Simulation summary

MFM capacitor at 0 V (ferroelectric: Pca21 ZrO2 (111), both electrodes: Mo (111)), film thickness 6 cation planes, BCC Mo electrodes strained to the film, sharp interfaces, single domain, cubic fluorite reference for P; r2SCAN+rVV10 (remark: not checked against measurements); principal strain ε_min of the electrode constrained to the film lattice (negative if compressive) -6.8 %; maximum principal strain of the electrode matched to the film (tensile positive) -4.3 %
short-circuited Mo(110)/Pca2_1-HfO2(001)/Mo(110) heterostructure, film thickness 6 cation planes, BCC Mo electrodes strained to the film, sharp interfaces, single domain, cubic fluorite reference for P; r2SCAN+rVV10 (remark: not checked against measurements); principal strain ε_min of the electrode constrained to the film lattice (negative if compressive) 0.3 %; maximum principal strain of the electrode matched to the film (tensile positive) 2.1 %
a shorted capacitor of tetragonal (P4mm) PbTiO3 (001) between Pt(001) electrodes, 21 cation planes thick, ending in PbO, fcc Pt strained to fit the film, abrupt single-domain model; r2SCAN+rVV10 (remark: not checked against measurements); principal strain ε_min of the electrode constrained to the film lattice (negative if compressive) -1.4 %; maximum principal strain of the electrode matched to the film (tensile positive) -1.4 %
a shorted capacitor of polar (Pca21) Hf0.5Zr0.5O2 (001) between Ta-ended TaN(111) electrodes, 4 cation planes thick, ordered alloy, rock-salt TaN strained to fit the film, abrupt single-domain model, polarization counted from cubic fluorite; r2SCAN+rVV10 (remark: not checked against measurements); principal strain ε_min of the electrode constrained to the film lattice (negative if compressive) -2.6 %; maximum principal strain of the electrode matched to the film (tensile positive) -2.4 %